When the Ti-Cl pair (Ti on Ru's site and Cl off-centre on a vacant Ru site) in hexagonal Ru (ruthenium) (P6$_3$/mmc, no. 194) (2.29 Å pair in a 96-site cell, parent sites 2.71 Å apart, 4 host atoms common to both first shells, Cl–Ru coordination number 6) is calculated with PBEsol on rescaled r²SCAN geometries (remark: the same calculation in r2SCAN missed its lab check on indium's pairs in Cu and Ag; may include binding to the vacancy beside Cl), the binding energy (positive if they attract) is 0.282 eV.